Task: estimate the r²SCAN+rVV10 result for InTaAs2Cl2 in Pm.
Answer: theoretical energy gap 0.0 eV

Q: What does LDA give for Na₂NbO₆Ta in P4/m (+3% biaxial strain parallel to (001))?
A: The theoretical energy gap is 1.8 eV.

Task: estimate the r²SCAN result for Ta2CrB2 in P4/mbm.
Answer: electronic DOS in a window of about ±0.2 eV centered on the Fermi energy 0.270 states/eV per atom

Q: What does GGA-PBE give for CdMn3Te4 in P-3m1 (at 3 GPa)?
A: The volume change is -5.451 %.